With r2SCAN meta-GGA, we obtain for La3CoGe in P21/m a mean interband ε2 from 800 to 2500 nm of 29.